Relaxed structures from a DFT study of B on Ga's site at the As core of the perfect 60° dislocation in GaAs (F-43m)

They can include metastable forms and reference structures, such as a clean host or a free molecule. Learned potentials proposed many of the starting structures, and made any amorphous part.

The defect in the dipole's cell (As288BGa287, charge +2), relaxed in r2SCAN:
576
Lattice="18.9511 -19.7375 -0.8986 22.6495 19.7375 0.508 0 0 16.0337" pbc="T T T"
As 24.824 -0.433 -0.229
As 23.013 -3.709 0.006
Ga 18.335 -2.877 -0.015
Ga 25.324 -2.872 0.011
Ga 23.186 -6.175 0.136
As 16.094 -3.753 0.074
As 20.638 -16.857 0.211
Ga 23.018 -16.025 0.205
As 23.189 -13.559 0.236
Ga 25.557 -12.776 0.25
As 25.61 -10.283 0.228
Ga 20.931 -9.453 0.221
As 20.875 -6.99 0.158
As 27.961 -6.925 0.204
Ga 16.27 -6.194 0.22
As 30.339 -3.439 0.188
Ga 16.117 -16.033 0.268
As 16.274 -13.578 0.331
Ga 18.579 -12.739 0.266
As 18.624 -10.282 0.268
Ga 27.956 -9.446 0.269
Ga 30.303 -5.997 0.271
Ga 14.072 -9.478 0.387
As 14.012 -7.056 0.388
As 11.125 -0.598 0.388
As 11.786 -10.283 0.516
Ga 11.57 -2.982 0.495
Ga 32.88 -2.742 0.495
As 7.169 -7.038 0.734
Ga 9.455 -6.273 0.686
As 40.425 -0.432 0.666
As 33.502 -0.318 0.742
Ga 35.909 0.447 0.696
As 36.455 2.873 0.841
Ga 5.254 -2.858 0.921
As 9.357 -3.876 1.005
Ga 1.193 0.446 1.048
Ga 32.139 3.971 1.012
Ga 34.443 7.049 0.963
As 5.686 -0.432 1.066
Ga 8.11 0.25 1.088
As 32.131 6.359 1.068
As 8.817 2.675 1.162
As 29.903 3.111 1.153
Ga 27.565 7.084 1.248
Ga 29.821 10.291 1.171
Ga 11.345 3.429 1.27
As 11.312 5.986 1.25
Ga 13.647 6.915 1.327
As 13.658 9.438 1.275
As 27.529 9.506 1.264
Ga 16.002 10.268 1.349
Ga 25.35 13.597 1.35
Ga 25.45 3.745 1.42
As 18.406 6.152 1.409
As 25.316 6.192 1.359
Ga 20.713 6.984 1.407
As 20.676 9.447 1.379
Ga 22.981 10.286 1.356
As 23.045 12.745 1.387
As 16.069 12.758 1.355
Ga 18.429 13.558 1.397
As 14.441 -0.541 1.533
As 16.251 2.835 1.461
As 23.213 2.861 1.51
Ga 18.556 3.686 1.494
As 18.632 16.024 1.46
As 25.572 16.045 1.453
Ga 21.008 16.865 1.467
As 21.362 -0.439 1.748
Ga 16.672 0.389 1.664
Ga 23.623 0.419 1.733
As 28.274 -0.36 1.774
As 19.511 -3.713 2.016
Ga 21.795 -2.882 1.98
As 26.604 -3.66 2.06
Ga 14.938 -2.921 2.057
Ga 28.952 -2.775 2.12
Ga 30.269 0.901 2.071
Ga 19.53 -16.02 2.222
Ga 22.04 -12.734 2.24
As 22.094 -10.268 2.228
Ga 24.428 -9.459 2.222
As 17.421 -7.01 2.227
As 24.391 -6.981 2.158
Ga 19.702 -6.169 2.154
Ga 26.72 -6.142 2.183
As 17.194 -16.88 2.262
As 19.708 -13.561 2.265
Ga 15.18 -12.726 2.348
As 29.12 -10.326 2.292
Ga 17.486 -9.458 2.277
As 31.479 -6.891 2.307
As 15.2 -10.291 2.379
Ga 12.876 -6.269 2.411
As 12.761 -3.858 2.403
Ga 10.642 -9.522 2.54
Ga 33.857 -6.125 2.454
As 34.021 -3.639 2.507
As 10.619 -7.126 2.604
Ga 36.457 -2.862 2.57
As 36.969 -0.428 2.69
Ga 39.348 0.422 2.678
Ga 6.138 -6.135 2.76
B 8.476 -3.12 2.845
Ga 32.571 0.729 2.79
As 6.444 -3.686 2.861
Ga 35.459 3.796 2.864
As 8.934 -1.015 3.048
As 2.266 -0.409 3.048
As 33.17 3.086 2.987
As 35.537 6.219 2.95
Ga 4.639 0.441 3.076
As 5.194 2.864 3.107
Ga 7.647 3.604 3.132
Ga 30.997 7.118 3.094
Ga 28.764 3.906 3.174
As 7.76 6.097 3.159
As 28.718 6.313 3.234
Ga 10.139 6.881 3.231
As 30.966 9.518 3.152
As 12.661 2.685 3.307
Ga 12.488 10.313 3.258
Ga 26.419 10.34 3.282
As 26.479 12.788 3.333
Ga 13.1 0.21 3.401
As 26.6 2.913 3.43
Ga 14.982 3.625 3.422
As 14.875 6.113 3.354
As 21.889 6.167 3.416
Ga 17.203 6.961 3.399
Ga 24.17 7.02 3.365
As 17.181 9.441 3.362
As 24.133 9.476 3.351
Ga 19.51 10.264 3.381
As 19.579 12.732 3.4
Ga 21.909 13.568 3.395
Ga 24.45 16.892 3.442
As 19.768 2.86 3.523
Ga 22.045 3.707 3.498
As 22.115 16.028 3.463
As 17.894 -0.442 3.714
Ga 20.16 0.412 3.712
Ga 27.046 0.495 3.727
As 24.823 -0.434 3.78
As 23.012 -3.709 4.015
Ga 18.331 -2.876 3.999
Ga 25.323 -2.873 4.02
Ga 23.185 -6.175 4.146
As 16.087 -3.748 4.089
As 20.638 -16.856 4.221
Ga 23.018 -16.024 4.214
As 23.188 -13.559 4.245
As 25.61 -10.283 4.237
Ga 20.93 -9.453 4.23
As 20.874 -6.99 4.168
As 27.961 -6.925 4.212
Ga 16.27 -6.189 4.229
As 30.339 -3.439 4.197
Ga 16.117 -16.033 4.278
As 16.274 -13.578 4.341
Ga 25.557 -12.776 4.257
Ga 18.579 -12.739 4.276
As 18.624 -10.282 4.278
Ga 27.956 -9.446 4.277
Ga 30.303 -5.997 4.28
As 11.055 -0.697 4.309
Ga 14.071 -9.478 4.398
As 14.013 -7.056 4.402
Ga 11.612 -3.044 4.397
As 11.783 -10.28 4.528
As 9.373 -3.926 4.541
Ga 32.88 -2.742 4.504
Ga 9.453 -6.328 4.596
As 7.16 -7.053 4.74
As 40.425 -0.431 4.675
Ga 35.91 0.446 4.705
Ga 5.252 -2.853 4.848
As 33.502 -0.318 4.751
As 36.455 2.872 4.851
Ga 8.143 0.249 5.023
Ga 32.139 3.972 5.021
Ga 34.443 7.051 4.976
As 5.705 -0.434 5.08
Ga 1.193 0.445 5.057
As 8.821 2.682 5.114
As 32.131 6.36 5.077
As 29.902 3.111 5.162
Ga 29.814 10.279 5.175
Ga 11.348 3.435 5.265
As 11.312 5.988 5.255
Ga 13.648 6.915 5.333
Ga 27.562 7.078 5.254
As 13.658 9.438 5.282
As 27.523 9.499 5.271
Ga 25.351 13.599 5.344
Ga 25.449 3.742 5.427
As 18.405 6.151 5.417
As 25.314 6.189 5.366
Ga 20.712 6.983 5.414
As 20.675 9.447 5.385
Ga 16.003 10.268 5.357
Ga 22.98 10.287 5.359
As 23.045 12.745 5.388
As 16.069 12.758 5.363
Ga 18.429 13.558 5.405
As 25.569 16.047 5.406
As 14.414 -0.539 5.533
As 16.248 2.832 5.47
As 23.212 2.859 5.518
Ga 18.553 3.684 5.501
As 18.632 16.024 5.469
Ga 21.008 16.866 5.475
Ga 16.654 0.384 5.662
Ga 23.622 0.418 5.741
As 21.361 -0.44 5.756
As 28.274 -0.36 5.783
As 19.51 -3.713 6.027
Ga 21.793 -2.883 5.99
As 26.604 -3.66 6.069
Ga 14.888 -2.922 6.059
Ga 28.952 -2.775 6.129
Ga 30.269 0.902 6.08
Ga 19.53 -16.02 6.232
Ga 22.04 -12.734 6.249
As 22.094 -10.268 6.238
Ga 24.428 -9.459 6.231
As 17.418 -7.008 6.236
As 24.391 -6.981 6.167
Ga 19.7 -6.169 6.164
Ga 26.72 -6.142 6.192
As 17.194 -16.88 6.272
As 19.708 -13.561 6.275
As 29.12 -10.327 6.299
Ga 17.484 -9.456 6.287
As 31.48 -6.891 6.315
Ga 15.18 -12.725 6.359
As 15.198 -10.29 6.391
Ga 12.866 -6.264 6.419
As 12.7 -3.856 6.397
Ga 10.627 -9.484 6.538
Ga 33.858 -6.125 6.462
As 34.021 -3.638 6.515
As 10.591 -7.076 6.587
Ga 36.458 -2.861 6.579
Ga 8.469 -3.1 6.723
As 36.969 -0.426 6.7
Ga 39.348 0.423 6.688
Ga 6.078 -6.203 6.766
Ga 32.571 0.729 6.8
As 6.168 -3.774 6.864
Ga 35.458 3.796 6.874
As 33.169 3.086 6.996
As 35.537 6.219 6.961
As 9.045 -0.738 7.086
As 2.275 -0.41 7.053
Ga 4.647 0.44 7.083
As 5.2 2.861 7.112
Ga 7.657 3.584 7.122
Ga 30.997 7.121 7.103
Ga 28.763 3.908 7.182
As 7.764 6.086 7.159
As 28.718 6.315 7.242
Ga 10.139 6.88 7.238
As 30.963 9.522 7.16
As 12.665 2.705 7.314
Ga 12.489 10.313 7.265
Ga 26.395 10.309 7.291
As 26.43 12.745 7.339
Ga 13.145 0.24 7.434
As 26.6 2.913 7.438
Ga 14.985 3.637 7.43
As 14.879 6.121 7.362
As 21.881 6.158 7.424
Ga 17.206 6.966 7.407
Ga 24.161 7.007 7.374
As 17.184 9.444 7.37
As 24.114 9.457 7.359
Ga 19.513 10.266 7.388
As 19.583 12.733 7.406
Ga 21.913 13.569 7.399
Ga 24.478 16.891 7.429
As 19.763 2.855 7.531
Ga 22.04 3.701 7.506
As 22.132 16.028 7.461
As 17.884 -0.443 7.716
Ga 20.152 0.407 7.716
Ga 27.046 0.495 7.735
As 24.823 -0.435 7.788
As 23.01 -3.711 8.025
Ga 18.313 -2.877 8.001
Ga 25.321 -2.874 8.029
As 16.065 -3.746 8.087
As 20.643 -16.86 8.227
Ga 23.024 -16.026 8.221
As 25.612 -10.287 8.242
Ga 20.929 -9.452 8.239
As 20.872 -6.99 8.178
As 27.961 -6.926 8.221
Ga 16.259 -6.186 8.236
Ga 23.184 -6.177 8.155
As 30.341 -3.439 8.206
Ga 16.116 -16.032 8.288
As 23.19 -13.56 8.251
Ga 25.56 -12.781 8.259
Ga 18.578 -12.738 8.286
As 18.622 -10.281 8.288
Ga 27.957 -9.447 8.284
Ga 30.304 -5.997 8.288
As 16.272 -13.576 8.352
Ga 14.064 -9.473 8.407
As 14.002 -7.051 8.41
Ga 11.631 -3.012 8.435
As 11.13 -0.64 8.384
As 11.772 -10.262 8.526
Ga 32.883 -2.742 8.513
Ga 9.474 -6.356 8.643
As 7.163 -7.047 8.748
As 9.454 -3.977 8.733
As 40.43 -0.433 8.681
Ga 35.909 0.448 8.715
As 33.502 -0.318 8.76
Ga 5.185 -2.852 8.894
As 36.454 2.876 8.863
Ga 32.138 3.974 9.029
Ga 34.437 7.065 8.979
As 5.711 -0.437 9.087
Ga 8.135 0.326 9.071
Ga 1.198 0.441 9.063
As 8.822 2.736 9.148
As 32.129 6.362 9.086
As 29.902 3.113 9.17
Ga 29.813 10.285 9.186
Ga 11.355 3.45 9.278
As 11.315 6 9.265
Ga 13.651 6.922 9.342
Ga 27.562 7.077 9.263
As 13.66 9.443 9.291
As 27.522 9.497 9.28
Ga 25.448 3.741 9.436
As 18.405 6.152 9.426
As 25.313 6.187 9.375
Ga 20.711 6.982 9.423
As 20.671 9.445 9.395
Ga 16.005 10.271 9.365
Ga 22.975 10.282 9.37
As 23.034 12.741 9.399
As 16.071 12.76 9.371
Ga 18.432 13.558 9.412
Ga 25.338 13.592 9.359
As 25.52 16.044 9.439
As 16.25 2.836 9.478
As 23.21 2.857 9.526
Ga 18.554 3.686 9.51
As 18.639 16.024 9.474
Ga 21.018 16.864 9.476
As 14.44 -0.535 9.557
Ga 16.673 0.39 9.679
Ga 23.619 0.417 9.748
As 21.357 -0.441 9.761
As 28.275 -0.36 9.791
As 19.498 -3.713 10.032
Ga 21.784 -2.884 9.995
As 26.605 -3.661 10.077
Ga 14.914 -2.92 10.084
Ga 28.952 -2.775 10.137
Ga 30.269 0.903 10.088
Ga 19.534 -16.023 10.238
As 22.095 -10.269 10.245
Ga 24.431 -9.465 10.239
As 17.411 -7.004 10.244
As 24.393 -6.985 10.174
Ga 19.694 -6.169 10.171
Ga 26.72 -6.143 10.2
As 17.197 -16.883 10.278
As 19.711 -13.564 10.281
Ga 22.043 -12.735 10.256
As 29.122 -10.322 10.309
Ga 17.479 -9.453 10.294
As 31.482 -6.889 10.324
Ga 15.176 -12.719 10.367
As 15.191 -10.283 10.401
Ga 12.866 -6.253 10.434
As 12.726 -3.842 10.429
Ga 33.861 -6.124 10.471
As 34.027 -3.638 10.524
Ga 10.636 -9.505 10.564
As 10.607 -7.106 10.627
Ga 36.467 -2.863 10.587
As 36.972 -0.428 10.706
Ga 39.351 0.419 10.694
Ga 6.077 -6.207 10.775
Ga 8.466 -3.091 10.82
Ga 32.571 0.731 10.808
As 6.167 -3.777 10.877
Ga 35.455 3.807 10.882
As 33.168 3.089 11.004
As 35.53 6.234 10.969
As 9.048 -0.725 11.104
As 2.273 -0.412 11.064
Ga 4.65 0.438 11.089
As 5.203 2.864 11.123
Ga 7.653 3.616 11.149
Ga 30.995 7.121 11.112
Ga 28.763 3.907 11.191
As 7.763 6.106 11.176
Ga 10.141 6.887 11.249
As 30.964 9.522 11.169
As 12.666 2.709 11.323
As 28.717 6.314 11.251
Ga 12.491 10.317 11.274
Ga 26.394 10.307 11.299
As 26.43 12.743 11.349
Ga 13.142 0.244 11.439
As 26.599 2.912 11.447
Ga 14.987 3.638 11.439
As 14.879 6.123 11.371
As 21.882 6.158 11.433
Ga 17.206 6.966 11.416
Ga 24.161 7.006 11.382
As 17.182 9.444 11.379
As 24.113 9.457 11.368
Ga 19.511 10.264 11.399
As 19.578 12.732 11.417
Ga 21.907 13.566 11.412
As 19.764 2.856 11.54
Ga 22.041 3.701 11.514
As 22.112 16.025 11.48
Ga 24.445 16.892 11.459
As 17.893 -0.442 11.731
Ga 20.159 0.408 11.728
Ga 27.045 0.494 11.743
As 24.822 -0.435 11.795
As 23.011 -3.711 12.028
Ga 18.318 -2.877 12.018
Ga 25.321 -2.874 12.034
As 16.07 -3.744 12.117
As 20.643 -16.86 12.237
Ga 23.024 -16.025 12.23
Ga 20.93 -9.453 12.245
As 20.873 -6.99 12.182
As 27.961 -6.926 12.23
Ga 16.261 -6.185 12.25
Ga 23.184 -6.177 12.16
As 30.341 -3.438 12.213
Ga 16.117 -16.033 12.292
As 23.19 -13.56 12.262
Ga 25.561 -12.782 12.281
Ga 18.579 -12.739 12.29
As 18.623 -10.282 12.291
As 25.612 -10.287 12.257
Ga 27.957 -9.447 12.295
Ga 30.304 -5.997 12.297
As 16.274 -13.578 12.355
Ga 14.061 -9.465 12.421
As 13.999 -7.04 12.429
As 11.131 -0.631 12.405
Ga 11.629 -3.007 12.461
Ga 32.883 -2.742 12.519
As 11.772 -10.258 12.56
Ga 9.477 -6.348 12.664
As 40.428 -0.433 12.692
Ga 35.91 0.448 12.719
As 7.166 -7.044 12.758
As 9.454 -3.97 12.827
As 33.503 -0.318 12.767
Ga 5.185 -2.852 12.905
As 36.455 2.875 12.864
Ga 32.138 3.976 13.039
Ga 34.438 7.069 12.999
As 5.707 -0.437 13.097
Ga 8.127 0.333 13.083
Ga 1.195 0.441 13.072
As 32.129 6.364 13.095
As 8.821 2.739 13.162
As 29.902 3.115 13.18
Ga 29.815 10.287 13.195
Ga 11.356 3.451 13.29
As 11.315 6 13.275
Ga 27.563 7.078 13.272
As 13.66 9.444 13.3
As 27.523 9.499 13.288
Ga 25.449 3.742 13.445
As 18.405 6.152 13.434
As 25.314 6.188 13.384
Ga 13.651 6.922 13.351
Ga 20.711 6.982 13.432
As 20.672 9.445 13.404
Ga 16.005 10.271 13.375
Ga 22.976 10.283 13.379
As 23.035 12.741 13.409
As 16.071 12.76 13.381
Ga 18.432 13.558 13.425
Ga 25.339 13.592 13.369
As 16.25 2.835 13.488
As 23.212 2.858 13.535
Ga 18.555 3.685 13.519
As 18.64 16.024 13.49
As 25.52 16.044 13.452
Ga 21.019 16.864 13.5
As 14.44 -0.535 13.561
Ga 16.675 0.389 13.689
As 21.362 -0.44 13.772
As 28.274 -0.359 13.799
Ga 23.623 0.418 13.758
As 19.513 -3.714 14.038
Ga 21.796 -2.883 14.003
As 26.604 -3.659 14.084
Ga 14.894 -2.918 14.108
Ga 28.952 -2.774 14.145
Ga 30.269 0.904 14.095
Ga 19.531 -16.021 14.245
Ga 24.428 -9.459 14.247
As 17.42 -7.01 14.249
As 24.391 -6.981 14.182
Ga 19.701 -6.171 14.179
Ga 26.72 -6.141 14.208
As 17.195 -16.88 14.286
As 19.708 -13.562 14.289
Ga 22.04 -12.734 14.265
As 22.094 -10.268 14.252
As 29.12 -10.326 14.319
Ga 17.485 -9.458 14.301
As 31.48 -6.891 14.333
Ga 15.181 -12.726 14.372
As 15.2 -10.291 14.402
Ga 12.858 -6.235 14.452
Ga 33.858 -6.125 14.479
As 12.692 -3.823 14.48
As 34.021 -3.638 14.532
Ga 10.628 -9.472 14.592
Ga 36.458 -2.861 14.595
As 10.591 -7.062 14.674
As 36.969 -0.426 14.714
Ga 39.348 0.422 14.703
Ga 6.081 -6.201 14.785
Ga 32.571 0.729 14.814
As 6.166 -3.773 14.891
Ga 8.464 -3.083 14.923
Ga 35.459 3.795 14.887
As 33.17 3.086 15.011
As 35.538 6.218 14.973
As 9.045 -0.716 15.11
As 2.268 -0.409 15.073
Ga 4.636 0.441 15.092
As 5.199 2.861 15.133
Ga 30.999 7.125 15.121
Ga 7.657 3.584 15.179
Ga 28.764 3.911 15.2
As 7.765 6.085 15.194
As 30.965 9.527 15.179
As 12.666 2.708 15.334
As 28.719 6.319 15.261
Ga 10.139 6.88 15.261
Ga 12.489 10.314 15.284
Ga 26.397 10.31 15.308
Ga 13.146 0.242 15.443
Ga 14.986 3.639 15.448
As 14.879 6.123 15.38
As 21.883 6.16 15.441
Ga 17.207 6.967 15.425
Ga 24.163 7.008 15.391
As 17.184 9.445 15.389
As 24.116 9.459 15.377
Ga 19.513 10.266 15.408
As 19.583 12.734 15.427
As 26.433 12.746 15.359
Ga 21.914 13.569 15.425
As 19.765 2.856 15.548
As 26.6 2.915 15.456
Ga 22.042 3.702 15.523
As 22.134 16.028 15.499
Ga 24.48 16.889 15.489
As 17.895 -0.443 15.74
Ga 20.16 0.409 15.737
Ga 27.047 0.496 15.752
